Calculated properties

PBE+U gives Ba4MnNiO6 in Cc a mean atomic volume of 18.0 Å^3/atom. DFT-r2SCAN gives Cd2SSe2TeZn2 in P3m1 (using the Hg2Zn2Se2TeS cell parameters) (remark: without LO-TO splitting) a highest Γ-point phonon frequency of 303 1/cm. HSE06@PBE gives BaPbSn2O6 in P4/mmm (-1% uniaxial strain along [110]) a calculated VBM–CBM gap of 2.41 eV. HSEsol predicts that CuLaSTe in P21/c (+0.75% isotropic strain within the (010) plane) has a calculated direct gap Eg,dir of 1.031 eV. PET-MAD-S 1.6 (machine-learned potential) predicts that K2O6TaV in P4/mmm has an elastic modulus C44 of 113.0 GPa, a polycrystalline Poisson's ratio ν (Hill average) of 0.218, a longitudinal sound velocity vl (polycrystalline) of 7.964 km s⁻¹, a polycrystalline transverse sound velocity of 4.780 km s⁻¹ and a θD^el of 689.7 K. PET-MAD-S 1.6 (machine-learned potential) gives Hf2N4NbTi in Cmmm a mean atomic volume of 10.9 Å^3/atom. DFT-PBEsol predicts that C12InLi in P6/mmm has a heat of formation of 0.06 eV per atom. DFT-PBE predicts that WRuIr2O8 in Pmmm has a longest Ru bond length in the first coordination shell of 2.012 Å. DFT-r2SCAN gives PbZrO3 (lead(II) zirconate) in P4mm a heat of formation of -2.75 eV per atom. SevenNet-l3i5 (machine-learned potential) predicts that F3Li2Na in Immm (under an applied pressure of 6 GPa) has a mean atomic volume of 9.2 Å^3/atom. DFT-PBEsol gives Ga2NP in P3m1 a heat of formation of -0.24 eV per atom. GFN1-xTB (tight binding) gives rutile titanium(IV) oxide in P42/mnm (+2.25% shear, axes [100] and [001]) an electron effective mass m* of 1.15 m_0. Experiment gives unstrained TiO2 (anatase, I41/amd) an electron mass of 1 m_e (smallest effective mass, slightly oxygen-deficient). DFT-PBEsol predicts that a two-dimensional (2D) nanosheet of S4SnZr (in-plane uniaxial ε = +3%, ⊥ shortest lattice translation, other dimensions kept constant) has an ionisation energy of 6.51 eV. AM05 gives CuGaSn in I4mm an average DOS within approximately ±0.2 eV of the Fermi level of 0.390 states/eV per atom and an average band velocity magnitude at EF of 11.48 10⁵ m/s. DFT-HSE06 predicts that Hf3SiO8 in C2/m has a calculated direct gap Eg,dir of 4.321 eV. DFT-PBE gives Mg2TiSiO6 in R3 (+0.8% biaxial strain in the (10-10) plane) a mean atomic volume of 9.8 Å^3/atom. CHGNet 0.3.0 (machine-learned potential) predicts that a two-dimensional (2D) nanosheet of S4TaW (uniaxial Δa/a0 = +4.5% at fixed transverse dimensions, with a the shortest lattice vector) has a strain-induced change in total energy of 14.51 meV per atom and a 2D uniaxial stress σ (positive in tension) of 3.319 N/m. DFT-PBEsol gives hcp copper in P63/mmc (+3% isotropic strain within the (11-20) plane) a unit-cell parameter a of 2.551 Å, a length of lattice vector c of 4.261 Å, a D_calc of 9.017 g/cc, an avg. NN distance rNN of 2.457 Å, a minimum first-shell coordination distance d_min of Cu of 2.457 Å and a longest Cu bond length in the first coordination shell of 2.586 Å. Measurements on unstrained Cu (fc cubic, Fm-3m) find a density of 8.96 g/cm³ (293 K). DFT-r2SCAN predicts that Y2ScAlN4 in P2/m has a θD^el of 677.6 K. DFT-PBE gives SiO2 (silicon(IV) oxide) in I41/amd (under an applied pressure of 1.5 GPa) a D_calc of 3.787 g/cc, an avg. NN distance rNN of 1.769 Å and a shortest distance between silicon and a neighbouring atom of 1.769 Å. When SiO2 (hexagonal) at ambient pressure is measured, the density is 2650 kg/m³ (298 K). DFT-PBEsol predicts that Al2InO6Sc in R3 (-1% isotropic strain within the (11-20) plane) (remark: without LO-TO splitting) has a highest Γ-point phonon frequency of 698 1/cm. EAM (force field) predicts that Mg3PdNi8 in P-4m2 has a VRH shear modulus G of 47.26 GPa, a Young's modulus (Voigt–Reuss–Hill average) of 126.8 GPa, an elastic modulus C11 of 199.0 GPa, an elastic modulus C12 of 91.93 GPa, an elastic modulus C13 of 107.6 GPa and an elastic modulus C33 of 186.8 GPa. DFT-PBE gives Co3NiSi4 in P21 (under biaxial strain of +4.5% in the (100) plane, other dimensions fixed) a calculated VBM–CBM gap of 0.00 eV. DFT-PBE gives I3RbSr in Pnma a mean atomic volume of 47.5 Å^3/atom.